Crystal; Case; Functional; Remark; EB, positive when bound, relative to interstitial F 4.1 Å deep in amorphous HfO2, EF = E_VBM of amorphous InGaZn4O7 [eV]; Binding energy (positive if bound) relative to interstitial F 4.1 Å into the amorphous HfO2, Fermi level at mid-gap of amorphous InGaZn4O7 [eV]
an O vacancy with added F near the interface of amorphous HfO2 on amorphous InGaZn4O7; 0.1 Å into the amorphous InGaZn4O7 from interface 2; HSE06 hybrid DFT; "one site in one model; a lower structure may be missing; not checked against measurements"; 1.20; 1.20